## β-Ga2O3 (C2/m), zinc substitutional on gallium neighboring an iron substitutional on gallium, charge -1, spin 5/2, on the Ga site with 4 O at a mean 1.84 Å and the Ga site with 6 O at a mean 2.00 Å, about C1 symmetry, nucleus: Zn with 4 O at 1.92 to 1.96 Å, part of the defect, 3.27 Å from the atom with the most spin
r2SCAN on HSE06 geometries results
remark: the isotropic part lacks core polarization
⁶⁷Zn isotropic hyperfine interaction A_iso: 1.13 MHz
⁶⁷Zn dipolar hyperfine coupling T (A∥ = a_iso + 2T): 0.33 MHz

## ZnO, oxygen vacancy defect neighboring a silver substitutional on zinc, charge +2, spin 1/2, about Cs symmetry, nucleus: Zn with 4 O at 1.96 to 2.01 Å, 3.28 Å from the atom with the most spin, mean of 2 alike
HSE06 results
remark: the isotropic part lacks core polarization
⁶⁷Zn isotropic hyperfine interaction A_iso: -5.42 MHz
⁶⁷Zn dipolar hyperfine coupling T (A∥ = a_iso + 2T): -0.48 MHz